Calculated properties

Au(C2H8N2)(H2O)2³⁺ (aq), square planar, singlet, ligand bound by 2 amine N; ligand, in any protonation state: ethylenediamine by B3LYP-D4/C-PCM with no outer waters -> bond length from Au to the ligand's amine N 2.024 Å, bond length from Au to water 2.061 Å
aqueous species Au(C2H5NO2)(OH)(H2O)2²⁺, square planar, singlet, ligand bound by 1 amine N, protonated at carboxyl O; ligand, in any protonation state: glycinate by B3LYP-D4/C-PCM with no outer waters -> bond length from Au to the ligand's amine N 2.029 Å, bond length from Au to hydroxide 1.943 Å, shortest bond length from Au to water 2.064 Å, longest bond length from Au to water 2.082 Å